Calculated properties

diamond (C), substitutional Be atom (BeC), charge 0, spin 1, about Cs symmetry, nucleus: C with 3 C at 1.50 to 1.52 Å and 1 Be at 1.61 Å, 2.74 Å from the atom with the most spin / DD-PBE0 on HSE06 geometries / isotropic ¹³C hyperfine coupling constant 5.22 MHz / dipolar part of the ¹³C hyperfine interaction, (A∥ − A<sub>iso</sub>)/2 4.31 MHz / atomic spin population (Voronoi partitioning) 0.069 electrons